Simulation summary

When a Zn atom (neighbours O at 1.92, 1.98 and 2.14 Å; H at 1.64 Å; nearest metal Zn at 2.72 Å; 1.64 Å from the defect) at an O vacancy holding one H (charge -1; as H on metal; the missing O was bonded to 2 In, 1 Ga and 1 Zn; nearest metals In at 1.6 Å, In at 2.0 Å, Zn at 2.2 Å, Ga at 3.3 Å and Ga at 3.4 Å) in amorphous form of InGaZnO₄ is calculated with HSE06 ΔSCF on r²SCAN geometries (remark: not checked against measurements; a learned potential made the glass; metals trap two of the electrons, and in HSE06 such forms are almost never as stable as charge +1; without the cell's charged background, about 0.2 eV higher per unit of positive charge), the Zn 2p XPS binding energy shift vs. the mean over Zn atoms in the defect-free film is 0.09 eV.

We ran r²SCAN ΔSCF on HSE06 geometries on a Zn atom (bonded to 4 O at 1.88 to 2.03 Å; 1.3 Å into the amorphous HfO2 from the interface) in a stack of amorphous HfO₂ on an amorphous In₃GaZn₂O₈ substrate (remark: atoms' shifts narrowly missed their lab check; one small model of the interface; includes this model's interface dipole) and found that its Zn 2p XPS peak shift towards higher binding energy from the average position inside the amorphous In₃GaZn₂O₈ is 0.01 eV.

We ran r²SCAN ΔSCF on HSE06 geometries on a Zn atom (bonded to 4 O at 1.89 to 2.07 Å and 1 Zn at 2.70 Å; 3.2 Å from the defect's centre; 4.4 Å into the amorphous InGaZn4O7 from the interface) at C on O's site with added H (charge +3; 1.8 Å into the amorphous InGaZn4O7 from the interface) in a stack of amorphous Al₂O₃ on an amorphous InGaZn₄O₇ substrate (remark: atoms' shifts narrowly missed their lab check; one small model of the interface; includes a wider rearrangement of the stack; a lower structure may be missing) and found that its core-level shift (CLS) of Zn 2p from its mean binding energy inside the pristine (defect-free) amorphous InGaZn₄O₇ is 0.89 eV.

We ran HSE06 ΔSCF on r²SCAN geometries on a Zn atom (neighbours O at 1.95, 1.99, 2.06 and 2.09 Å; nearest metal Zn at 2.89 Å) in amorphous In-Zn-O with In:Zn = 1:2 (pristine, quenched model 1) (remark: not checked against measurements; a learned potential made the glass) and found that its Zn 2p XPS binding energy shift vs. the mean over Zn atoms in the defect-free film is 0.36 eV.